First-principles data

When Au8Cu (space group I4/mmm) is calculated with MACE-MPA-0 (machine-learned potential), the lowest optical phonon frequency at Γ (imaginary shown as negative) is 52.70 1/cm.
When the Au_Se defect (site 1 of 2) in ε-indium monoselenide (space group #187) (1/16 substitution) is calculated with vdW-DF2 (remark: doubtful: the moment doesn't fit the electron count, so bands are partly filled on this k-mesh), the net spin magnetic moment per cell is 0.806 Bohr magnetons and the maximum atom-resolved spin moment is 0.066 Bohr magnetons.
We ran r2SCAN+D3(BJ) on Zn3As2O8 (space group #2) and found that its electron band mass is 0.33 m_e.
When MnFeB8 (space group #10) is calculated with DFT-LDA, the net magnetic moment μ is 0.04 μ_B/atom.
When the (100) surface of MnAuO3 (space group P21/m) (13.3 Å film) is calculated with GGA-PBEsol (remark: not the ground state), the maximum atom-resolved spin moment is 3.162 Bohr magnetons.
We ran PET-OMat-S (machine-learned potential) on the Ca_Ba defect in LiBa2RuO6 (space group #225) (1/8 substitution) and found that its ΔE_sub is 0.60 eV.
We ran HSE06 hybrid DFT on the In_Mg defect in MgLa5Sc2 (space group #107) (1/4 substitution) (remark: doubtful: the cells may differ in a second way, such as a distortion that only some of them made, so their differences needn't come from the stated change) and found that its ΔE_sub is -0.53 eV.
We ran r2SCAN meta-GGA on the Sb_Sn defect (site 2 of 4) in ordered Sn0.4Si0.1Ge0.5 (space group #8) (1/12 substitution) and found that its cell parameter a is 14.11 Å, its lattice parameter b is 4.277 Å, its lattice parameter c is 10.43 Å, its ⟨dNN⟩ (dopant site, 4-fold coordination) is 2.688 Å and its lattice volume change on a per-atom basis is 0.781 %.
When the Ba2Ti3Se8 (110) surface (space group #12) (thickness t = 6.6 Å) is calculated with HSE06 hybrid DFT, the calculated lowest direct bandgap is 1.455 eV.
When In3PAs2 (space group #6) is calculated with GGA-PBEsol, the formation energy per atom is -0.19 eV per atom.
When the V_Au⁰ defect in La2AuAl7 (space group #99) (40-atom supercell, referenced to the pure elements) is calculated with SevenNet-0 (machine-learned potential), the defect formation energy is 1.96 eV.
When the (100) surface of La3Cu2Zn7 (space group C2/m) (8.8 Å film) is calculated with HSE06 hybrid DFT (remark: doubtful: it includes the strain energy of another functional's geometry), the surface energy γ is 0.92 J m⁻².